DFT results

near-interface Si dangling bond with three O back-bonds at SiO2/Si-strained Si0.5Ge0.5(001), 3.6 Å into the amorphous SiO2 from interface 2, total charge 0, reaction: Si-H + NH3 → Si-NH2 + H2 | r²SCAN+rVV10 (remark: one path at one site in one model; the reactants have a lower arrangement; not checked against measurements) | energy of the reaction's starting structure, taking the isolated uncharged passivated site plus NH3 in vacuum as zero: -0.23 eV